NbS2Cl2 (C2/m), -1.6% uniaxial strain along [100]
functional: PBE+D3(BJ)
remark: doubtful
hole mass (harmonic mean over directions): 2.222 m_e

In2GaNAs2 (P3m1, trigonal), pressurized to 4.5 GPa
functional: DFT (LDA)
density of states within about 0.2 eV of the Fermi level: 0.179 states/eV per atom

LaYGa2O6 (P3m1, trigonal)
functional: WC
mean electron effective mass: 0.32 electron masses

ScNi6C2Te2 (Pm, monoclinic), biaxial ε∥ = +2.4%, (100) plane
functional: MACE-MPA-0 (machine-learned potential)
volume: 14.9 Å³ per atom